With PET-OMat-S (machine-learned potential), we obtain for Mn4SSe3 [Amm2] (remark: not the ground state) an enthalpy of formation of -0.41 eV/atom.

With MACE-MPA-0 (machine-learned potential), we obtain for Y4Ta3NbO16 [#5] an arithmetic mean of the Voigt and Reuss shear moduli of 61.14 GPa, a polycrystalline Young's modulus (Hill) of 159.0 GPa, a Poisson's ratio from the Hill-averaged bulk and shear moduli of 0.300, a speed of sound (longitudinal, polycrystalline) of 5.616 km s⁻¹, a S-wave velocity of the polycrystalline material of 3.002 km s⁻¹ and a θ_D^el of 427.7 K.